Simulation summary

1. monoclinic Ga6PAs5 in C2, #5, (100) slab, 11.9 Å film: HSE12 computed smallest direct gap 1.844 eV
2. hexagonal TaZn3 in P6_3/mmc, #194, (10-11) slab, 9.4 Å film: r²SCAN surface energy 2.27 J/m²
3. Hf2TiSe2Te4, 2D sheet: WC work function 5.05 eV
4. triclinic Y2Ta2C3 in P-1, #2, neutral missing carbon atom (next to 3 Ta and 3 Y), 35-atom cell: GGA-PBEsol density of states within about 0.4 eV of the Fermi level 0.483 states/eV per atom